DFT results

## amorphous SiO2 film surface with an areal OH density of 4.1/nm², reaction O-H* + HfCpCl3 → O-HfCl3* + CpH (HfCpCl3 = trichloro(cyclopentadienyl)hafnium) at a full inhibitor layer of bis(dimethylamino)dimethylsilane (bound by SiMe2(NMe2)2 + H* → SiC4H12N* + C2H7N; 2.1 per nm²), A = 1.45 nm² per cell
ωB97M-V//r2SCAN+rVV10 results
remark: not checked against measurements; an unconfirmed saddle; one patch of a glass that a learned potential made; the slab has a lower form
ETS relative to the separated reactants: 1.21 eV
activation energy Ea referenced to the adsorbed state: 2.08 eV
change in transition-state energy on inhibition, inhibited minus uninhibited, most favourable site on each surface: 1.09 eV

## non-crystalline InGaZnO4, O atom (bonded to 2 In, 1 Ga and 1 Zn at 1.90 to 2.25 Å), undefected host, quenched structure no. 2
r2SCAN with semicore states results
remark: such values missed their lab check; a learned potential made the glass
¹⁷O C_Q: -3.86 MHz

## gas-phase formation of BHCl2 and SiHCl3 from BCl3 and SiH2Cl2 via ligand exchange
transition-state theory with Eckart tunneling on PBE0-D3(BJ)//ωB97X-D3(BJ) results
remark: not checked against measurements
log10 of the bimolecular rate constant in cm³/(molecule·s) at 100 °C (high-pressure limit): -25.9
log10 of the bimolecular rate constant in cm³/(molecule·s) at 200 °C (high-pressure limit): -23.5
log10 of the bimolecular rate constant in cm³/(molecule·s) at 300 °C (high-pressure limit): -22.0
log10 of the bimolecular rate constant in cm³/(molecule·s) at 400 °C (high-pressure limit): -20.8

## single Ni atom adsorbed on a suspended 2H-WSe2 monolayer
HSE results
remark: not checked against measurements
binding energy of the free neutral atom to the sheet (positive if bound): 1.35 eV

## the gas-phase ion-pair formation e⁻ + CCl → C⁺ + Cl⁻ + e⁻
r2SCAN-D4//ωB97X-D3(BJ) results
remark: not checked against measurements
thermodynamic threshold (T = 0 K): 12.40 eV

## additional Cu atom dissolved in a-SiC:H (42% H), charge state q = +1, electron chemical potential at midgap, average over the cells' most stable sites
DD-PBE0 on r2SCAN geometries results
remark: not checked against measurements; the glass is a bond-switching model
dissolution energy with respect to a free Cu atom: -0.89 eV

## subsurface interstitial H under the Al-terminated γ-TiAl(110) surface, indices of the four-atom cell, 1.5 H atoms/nm², most stable site 2.15 to 4.3 Å deep
BEEF-vdW on rescaled rev-vdW-DF2 geometries results
remark: the same calculation in rev-vdW-DF2 missed its lab check on pure metals
hydrogen absorption energy E_abs referenced to gas-phase 1/2 H2 (negative values are exothermic): 0.43 eV
energy relative to the H adatom: 0.82 eV

## a free-standing (101) film of 6 cation layers cut from tetragonal (P42/nmc) HfO2, indexed on a 3.6 × 3.6 × 5.2 Å cell, bare, doped with 1 Y for Hf and 1 interstitial H per 45 Å² cell, dopants in the second cation layer
one-shot HSE06 on r2SCAN+rVV10 orbitals and geometries results
remark: not checked against measurements; the doped film is only metastable; the k-mesh can miss a band edge
ionisation potential of the dopant-side surface: 7.75 eV
ionisation potential of the surface furthest from the dopants: 7.22 eV
electron affinity (E_vac − EC), near-dopant face: 2.43 eV
χ (surface far from the dopants): 1.90 eV
calculated band-gap energy (counting any surface states): 5.32 eV